## AbC AcB-stacked antiparallel bilayer CaI2, site order: bottom to top, uppercase = anion
HSE06 on r2SCAN+rVV10 geometries results
remark: not checked against measurements
difference in mean electrostatic potential at the atomic sites (upper layer minus lower): -9.5 mV